When a neutral In antisite on the Al site (In_Al) (site 2 of 4) in trigonal Al4As5In2N [P3m1] (36-atom cell, from the pure elements) is calculated with r2SCAN meta-GGA (remark: doubtful: it includes the strain energy of another functional's geometry), the defect formation enthalpy ΔH_f is 0.66 eV.

We ran HSE06@PBE on the (11-20) surface plane of trigonal NaOSY [P3m1] (4.2 Å film) and found that its theoretical band gap is 3.80 eV.